crystal, symmetry, theory, result
orthorhombic Al3Fe2Mn, Pmmm, r2SCAN meta-GGA, average QTAIM atomic volume of Mn 15.2 Å3; average QTAIM atomic volume of Fe 16.2 Å3; average QTAIM atomic volume of Al 10.4 Å3
tetragonal Pd9Ta2V, P4/mmm, r2SCAN meta-GGA, average QTAIM atomic volume of Ta 13.0 Å3; average QTAIM atomic volume of V 10.9 Å3; average QTAIM atomic volume of Pd 16.1 Å3
tetragonal AlCo2Ni, I-4m2, r2SCAN meta-GGA, average QTAIM atomic volume of Co 12.8 Å3; average QTAIM atomic volume of Ni 14.4 Å3; average QTAIM atomic volume of Al 5.6 Å3
tetragonal AlCo4Ni15, P4/mmm, r2SCAN meta-GGA, average QTAIM atomic volume of Co 10.3 Å3; average QTAIM atomic volume of Ni 11.2 Å3; average QTAIM atomic volume of Al 4.9 Å3
orthorhombic CoPt2, Cmcm, r2SCAN meta-GGA, average QTAIM atomic volume of Co 10.0 Å3; average QTAIM atomic volume of Pt 16.3 Å3
orthorhombic La5O7S6V3, Pmmn, r2SCAN meta-GGA, average QTAIM atomic volume of La 18.3 Å3; average QTAIM atomic volume of V 8.7 Å3; average QTAIM atomic volume of O 12.4 Å3; average QTAIM atomic volume of S 24.4 Å3
triclinic CCoO5, P1, r2SCAN+U+rVV10, average QTAIM atomic volume of Co 9.7 Å3; average QTAIM atomic volume of C 2.8 Å3; average QTAIM atomic volume of O 13.8 Å3
monoclinic IrMn3Nb2, C2, r2SCAN meta-GGA, average QTAIM atomic volume of Nb 15.5 Å3; average QTAIM atomic volume of Mn 12.6 Å3; average QTAIM atomic volume of Ir 21.2 Å3
Heusler NiRh2Sn, -, r2SCAN meta-GGA, average QTAIM atomic volume of Rh 16.4 Å3; average QTAIM atomic volume of Ni 11.1 Å3; average QTAIM atomic volume of Sn 14.4 Å3
CaCuPuS3, Cmcm, r2SCAN meta-GGA, average QTAIM atomic volume of Ca 14.1 Å3; average QTAIM atomic volume of Cu 13.1 Å3; average QTAIM atomic volume of Pu 19.8 Å3; average QTAIM atomic volume of S 27.3 Å3
tetragonal AsSn2Sr5, I4/mcm, r2SCAN meta-GGA, average QTAIM atomic volume of Sr 23.9 Å3; average QTAIM atomic volume of Sn 50.2 Å3; average QTAIM atomic volume of As 55.5 Å3
orthorhombic NiPd2, Pnma, r2SCAN meta-GGA, average QTAIM atomic volume of Ni 10.9 Å3; average QTAIM atomic volume of Pd 15.2 Å3